Q: What does r2SCAN+rVV10 give for the reaction GeCl3* → GeCl2* + Cl* (decomposition of an adsorbed fragment; the group's Cl moves to a surface Si atom that is two bonds from its site, and its Ge atom bonds to a surface Si atom that is two bonds from its site) at the two atoms of one dimer (Si-GeCl3 and Si-Cl) on Si(001)-(2×1) with no spectator adsorbates around the reaction site (2.36 nm² surface cell) (remark: the surface rearranged as it relaxed)?
A: The Cl-Si distance at the transition state (a bond that the reaction forms) is 2.12 Å, the Ge-Si distance at the transition state (a bond that the reaction forms) is 4.03 Å, the Ge-Cl distance at the transition state (a bond that the reaction breaks) is 3.61 Å and the lower bound on the transition state's imaginary frequency is 69 cm-1.